First-principles data

Q: What does r²SCAN give for a substitutional Zn dopant in diamond (carbon) (defect charge +1, spin magnetic moment 3 μ$_{B}$)?
A: The nearest-neighbor Zn–C distance (4 C atoms) is 1.82 Å and the harmonic zinc–carbon stretch constant for the 4 closest carbon atoms is 18.5 eV/Å².